DFT results

Formula, Symmetry, Method, Result
rhombohedral Sb₂TeS₂, R3̄m, r²SCAN+rVV10, effective mass of conduction electrons within the a–b plane 0.14 m_0; conduction-band effective mass along c 0.54 m_0
orthorhombic CaSn₂O₂(PO₄)₂, Fddd, r²SCAN, electron effective mass me* along the b direction 0.43 m_0; effective mass of electrons along the crystallographic a axis 0.45 m_0; conduction-band effective mass along c 0.49 m_0